Calculated properties

r2SCAN meta-GGA run on potassium scandium chromium sulfide K2ScCrS4 [P2/m, #10] finished: volume = 21.7 Å^3/atom
r2SCAN meta-GGA run on Mg3Ag12In intermetallic [P4/mmm, #123] finished: volume = 17.7 Å^3/atom